Computed values

We ran DFT (PBEsol) on Sr2Cu2O5 (strontium copper oxide) (space group Pbam) (-2% uniaxial strain along [001]) and found that its density of states within about 0.4 eV of the Fermi level is 0.475 states/eV per atom, its energy relative to the unstrained cell is 2.277 meV/atom and its uniaxial stress, positive in tension is -3.416 GPa. We ran r²SCAN-L on Co7Al2 (space group P-3m1) (spins ferromagnetic) and found that its density of states within about 0.4 eV of the Fermi level is 1.008 states/eV per atom, its spin polarisation near the Fermi level is -65.91 % and its largest spin moment on one atom is 1.748 μB. When HfC12 (space group Fm-3m) (on the lattice of HfB12) is calculated with DFT (r2SCAN), the density of states within about 0.4 eV of the Fermi level is 0.391 states/eV per atom. When MnFe2Sn intermetallic (space group P4/mmm) is calculated with BLYP, the density of states within about 0.4 eV of the Fermi level is 1.015 states/eV per atom, the spin polarisation near the Fermi level is -0.76 % and the largest spin moment on one atom is 2.771 μB. When Cu1 Ge1 P3 Si1 (space group P1) (Cm order with 71% unlike pairs) is calculated with DFT-LDA, the density of states within about 0.4 eV of the Fermi level is 0.116 states/eV per atom. We ran DFT (r2SCAN) on Cr2CdC (chromium cadmium carbide) (space group Cm) (spins parallel) and found that its density of states within about 0.4 eV of the Fermi level is 0.633 states/eV per atom and its spin polarisation near the Fermi level is 12.72 %. When TaMoFe4 intermetallic (space group P-3m1) is calculated with GAM, the density of states within about 0.4 eV of the Fermi level is 0.976 states/eV per atom, the spin polarisation near the Fermi level is 5.60 % and the largest spin moment on one atom is 2.705 μB. We ran optB86b-vdW on Ca2LuPt7P3 (space group I-4m2) and found that its density of states within about 0.4 eV of the Fermi level is 0.318 states/eV per atom. When Ba2CuNi3P8 (barium copper nickel phosphide) (space group P-4m2) is calculated with DFT-LDA, the density of states within about 0.4 eV of the Fermi level is 0.317 states/eV per atom. When YbFe2Ge2 (ytterbium iron germanide) (space group I4/mmm) (spins alternating (001) planes) is calculated with r²SCAN+rVV10 (remark: doubtful), the density of states within about 0.4 eV of the Fermi level is 2.312 states/eV per atom. When VSn3Se8 (space group P2/m) is calculated with v2-sregTM, the density of states within about 0.4 eV of the Fermi level is 0.402 states/eV per atom, the spin polarisation near the Fermi level is 43.51 % and the largest spin moment on one atom is 1.146 μB. We ran PBEsol+SOC on Be8HfTi3 intermetallic (space group Fmmm) (on the lattice of Be8HfZr3) and found that its density of states within about 0.4 eV of the Fermi level is 0.694 states/eV per atom. When YHf3N4 (yttrium hafnium nitride) (space group P6_3/mmc) is calculated with optB88-vdW, the density of states within about 0.4 eV of the Fermi level is 0.288 states/eV per atom. We ran DFT (r2SCAN) on Pd8CuAuIn6 intermetallic (space group I4/mmm) (-1.5% uniaxial strain along [100], other dimensions held) and found that its density of states within about 0.4 eV of the Fermi level is 0.323 states/eV per atom, its energy relative to the unstrained cell is 2.643 meV/atom and its uniaxial stress, positive in tension is -3.323 GPa. When Rh10SnGe5 (rhodium tin germanide) (space group Pm) is calculated with hybrid DFT (HSE06), the density of states within about 0.4 eV of the Fermi level is 0.374 states/eV per atom. We ran rMS-RPBEl on MnFe4Pt3Co4 intermetallic (space group Pmmm) and found that its density of states within about 0.4 eV of the Fermi level is 0.745 states/eV per atom, its spin polarisation near the Fermi level is -46.60 % and its largest spin moment on one atom is 3.665 μB. We ran DFT (PBEsol) on La2Pt intermetallic (space group Pnma) and found that its density of states within about 0.4 eV of the Fermi level is 0.986 states/eV per atom. When YFeZn5 intermetallic (space group P4/mmm) is calculated with DFT (PBEsol) (remark: not the ground state), the density of states within about 0.4 eV of the Fermi level is 0.790 states/eV per atom, the highest zone-centre vibration of the computed cell is 262.8 cm⁻¹ and the largest spin moment on one atom is 1.885 μB. When NiTi intermetallic (space group P31m) (+1% uniaxial strain along [0001]) is calculated with DFT (r2SCAN) (remark: doubtful: the average over energy may be far from the value at the Fermi level itself, and can even change the other way), the density of states within about 0.4 eV of the Fermi level is 0.916 states/eV per atom. We ran DFT (r2SCAN) on CoNi2Cu3Al6 intermetallic (space group Pm) (+4.5% biaxial strain in the (001) plane, other dimensions held) and found that its density of states within about 0.4 eV of the Fermi level is 0.283 states/eV per atom, its spin polarisation near the Fermi level is -9.37 % and its largest spin moment on one atom is 1.042 μB. When Ir3 Mn4 Rh4 Ru1 Si4 (space group P-43m) is calculated with DFT (PBEsol), the density of states within about 0.4 eV of the Fermi level is 0.504 states/eV per atom, the spin polarisation near the Fermi level is 2.96 % and the largest spin moment on one atom is 3.573 μB. We ran DFT (PBEsol) on ZrNbPd12Sb2 (zirconium niobium palladium antimonide) (space group I4/mmm) (+1.6% uniaxial strain along [100]) and found that its density of states within about 0.4 eV of the Fermi level is 0.491 states/eV per atom, its energy relative to the unstrained cell is 1.617 meV/atom and its uniaxial stress, positive in tension is 2.164 GPa. We ran DFT-LDA on Ti3MoPd2 (space group P-3m1) and found that its density of states within about 0.4 eV of the Fermi level is 1.023 states/eV per atom. When Ti2Nb2CoAl7 intermetallic (space group Imm2) is calculated with MS0, the density of states within about 0.4 eV of the Fermi level is 0.486 states/eV per atom, the spin polarisation near the Fermi level is -5.13 % and the largest spin moment on one atom is 1.610 μB.